Calculated properties

SrFeH₈ [Ccce, orthorhombic] | DFT (r2SCAN) | total magnetic moment per atom 0.00 μ_B/atom
K₂NbCl₄F₂ [C2/m, monoclinic] | r²SCAN+rVV10 | total magnetic moment per atom 0.00 μ_B/atom
Ba2Au(PO4)2 [C2/m] | DFT (r2SCAN) | formation energy -2.54 eV/atom
BaP₂N₄ [P3̄1m, trigonal] | r²SCAN+U ΔSCF, scaled to measurement | estimated E_abs (Eu²⁺, lowest 4f→5d) 3.12 eV
Cs₂SrPt₂ [Ibam, orthorhombic] | DFT (PBE) | formation energy -0.19 eV/atom
BiNiO₃ [R3c, rhombohedral] | DFT (r2SCAN) | formation energy -1.15 eV/atom
CdIn4P4Se [R3m] | HSEsol | computed minimum vertical gap between the valence and conduction bands 1.23 eV | ρ_calc 5.03 g/cm^3 | formation energy ΔEcp relative to the most competing phases 13 meV atom⁻¹
Cs₃RhPb₄ [P4/mmm, tetragonal] | DFT (r2SCAN) | formation energy -0.26 eV/atom